DFT results

Task: estimate the PBEsol result for Sr3Ca3CoCu2Al3 (Cm, no. 8) (pressurized to 1 GPa).
Answer: lowest optical-branch frequency at the BZ center (negative for an imaginary mode) 66.93 1/cm